Calculated properties

When GaAlB$_{2}$As$_{4}$ (space group Amm2) is calculated with OFR2, the formation energy per atom is -0.09 eV atom⁻¹.

When CaRuIrAs$_{2}$ (space group I$\bar{4}$m2) is calculated with PET-OMAD-S (machine-learned potential), the bulk elastic modulus is 91 GPa.